Calculated properties

crystal & space group & system & functional & remark & calculated band gap E$_g$ [eV] & experimental value \\
\hline
C$_{13}$H$_{11}$Br$_2$N$_2$Sb & No. 8 & - & r²SCAN & - & 2.2 & - \\
Ir5Ag & P4/mmm & - & r²SCAN & - & 0.0 & - \\
Mg$_4$Zn$_3$O$_7$ & No. 166 & - & mBJ & - & 4.3 & - \\
V2GaC & P63/mmc & - & rev-vdW-DF2 & - & 0.0 & - \\
NaAlAsH & No. 186 & - & LDA & - & 1.9 & - \\
CuCo5 & Cmmm & +2.25% biaxial strain in the (100) plane & PBEsol+SOC & - & 0.0 & - \\
Cs$_2$Mg$_2$Zn$_6$As$_3$P$_3$ & No. 42 & Fmm2 chemical order, 57% hetero-pairs & GGA-PBEsol & - & 0.2 & - \\
TaRh & Pm-3m & on the lattice of ScRh & HSE & - & 0.0 & unstrained TaRh (phase not stated): band gap 0 eV (a metal, no gap) \\
Sn$_4$C$_2$TeSe & No. 187 & under 9 GPa & HISS & - & 0.0 & - \\
Zr$_2$Nb$_2$Ge$_3$ & No. 12 & under biaxial strain of +1.5% in the (001) plane & HISS+SOC & - & 0.0 & - \\
In$_2$Al$_3$PAs$_4$ & No. 44 & - & HSE & - & 1.9 & - \\
MoRu3Si2 & P4/mmm & - & HSE & - & 0.0 & - \\
HfNbS$_4$ & No. 10 & - & rVV10 & - & 0.0 & - \\
NbFe$_2$Si & No. 225 & - & r²SCAN & - & 0.0 & - \\
1T''-VTe2 & C2/m & +5.4% shear strain between [100] and [010] & v2-sregTM & - & 0.0 & - \\
HfLi4Zn & F-43m & - & HSE & - & 0.0 & - \\
Os$_4$Rh$_5$ & No. 139 & - & PBEsol+DMFT & - & 0.0 & - \\
La$_4$NiO$_8$ & No. 65 & applied [010]–[001] shear of +4.5% & r²SCAN & doubtful: the cells may differ in a second way, such as a distortion that only some of them made, so their differences needn't come from the stated change & 1.1 & - \\
ZrMo$_6$P$_4$ & No. 187 & - & revTPSS & - & 0.0 & - \\
WAs & No. 62 & under biaxial strain of +3% in the (001) plane & HSE & - & 0.0 & - \\
ZnSe & No. 194 & - & HSE & doubtful & 0.7 & ZnSe (F-43m): band gap 2.7 eV (p-type) \\
BiTe$_2$Cl$_4$ & No. 2 & - & MN12-SX & - & 1.8 & - \\
C$_8$H$_8$BrNO$_2$ & No. 4 & applied [100]–[010] shear of +2.25% & r²SCAN & - & 2.6 & - \\
RbKLiP & P21/m & - & TPSSh & - & 1.6 & - \\
C$_{16}$H$_{11}$BrO & No. 14 & - & HSE06+D3 & - & 2.7 & - \\
Ga$_4$NAs$_3$ & No. 8 & under 5 GPa & GGA-PBEsol & - & 0.0 & - \\
SnHBr$_3$ & No. 173 & - & GLLB-SC & - & 5.3 & - \\
SnHg$_3$Se$_2$Te$_2$ & No. 35 & - & HSE & - & 0.4 & - \\
Ta$_3$Cr$_2$Mo$_4$ & No. 164 & - & HSE & - & 0.0 & - \\
MgCdRh$_8$Zn$_4$Sn$_2$ & No. 139 & - & GGA-PBEsol & - & 0.0 & - \\
ScGaAl$_2$N$_4$ & No. 12 & - & HSE & - & 3.1 & - \\
ScCuP$_2$Se$_6$ & No. 163 & in the ScAgP$_2$Se$_6$ lattice & Hartree-Fock & - & 8.6 & - \\